Calculated properties

r2SCAN+rVV10 run on α-cristobalite SiO₂(101) with single silanols (one OH per surface Si) at 4.9 per nm², reaction O-HfCl3* + glycol → O-HfCl2(OCH2CH2OH)* + HCl (co-reactant's ligand exchange; following O-H* + HfCl4 → O-HfCl3* + HCl; the grafted Hf is bonded to one O and one OH of the surface), slab model with a 1.63 nm² lateral cell finished: zero-point energy correction to the activation energy from the adsorbed state = -0.14 eV, ZPE(TS) − ZPE(separated reactants) = -0.07 eV, ΔZPE_ads before reaction = 0.07 eV, zero-point vibrational energy (ZPVE) correction to the reaction energy between separated reactants and separated products = -0.10 eV
r2SCAN+rVV10 run on clean SrO-terminated (001) surface of tetragonal SrTiO₃, etch step *OH + *OH → *O + H2O(g) (H2O forming from OH and a neighbouring OH; once the site has reacted with 2 HCl), periodic surface cell, 1.21 nm² in area (remark: the initial surface may have a lower form; the saddle covers only a later part of the step) finished: zero-point vibrational energy correction to the activation barrier = -0.11 eV
r2SCAN+rVV10 run on hydroxylated monoclinic-phase HfO₂ (001), bridging OH site density 7.6 per nm², reaction O-H* + Hf(NMe2)4 → O-Hf(NMe2)3* + HNMe2 (first ligand exchange), slab model with a 1.06 nm² lateral cell (remark: crowded by its periodic images) finished: zero-point energy correction to the activation energy from the adsorbed state = -0.05 eV, ZPE(TS) − ZPE(separated reactants) = -0.03 eV
r2SCAN+rVV10 run on Si(111), with one H on each top Si atom, etch step (*Si)SiBr3 → *SiBr + SiBr2(g) (SiBr2 leaving), 1.15 nm² cell finished: zero-point vibrational energy correction to the activation barrier = -0.04 eV, zero-point energy correction to the reaction energy, products separated = -0.05 eV